Computed values

DFT-HSE06 gives LaMnSbO6 [P312] an average volume per atom of 13.1 Å3/atom.
r²SCAN+SOC predicts that Sc₂NiAl₈ [No. 123] has a near-Fermi-level density of states (DOS, window half-width ≈ 0.4 eV) of 0.303 states/eV per atom.
DFT-HSE06 predicts that a Mg substitutional on In (site 3 of 3) in Ba₂Ag₃In₄Ga [No. 21] (sublattice concentration 1/12) has a near-Fermi-level density of states (DOS, window half-width ≈ 0.4 eV) of 0.463 states/eV per atom.
DFT-PBEsol predicts that a Cu substitutional on Zn in Sr₃CoZnO₆ [No. 167] (sublattice concentration 1/4) has a ΔE_sub of 1.70 eV.
DFT-r2SCAN predicts that a (010) slab of Cd₅ZnO₆ [No. 12] (film thickness 4.9 Å) (remark: doubtful) has a workfunction of 4.58 eV.
DFT-r2SCAN predicts that a (110) slab of cubic magnesium peroxide (film thickness 6.8 Å) has an electron affinity (EA) of 2.37 eV.
PET-OMat-S (machine-learned potential) gives the (10-11) surface of RhPd4 [R-3m] (4.7 Å film) a specific surface energy of 1.58 J/m^2.
HSE03 predicts that the (001) surface of ZrMoSi [Pnma] (12.3 Å film) has a near-Fermi-level density of states (DOS, window half-width ≈ 0.2 eV) of 0.505 states/eV per atom.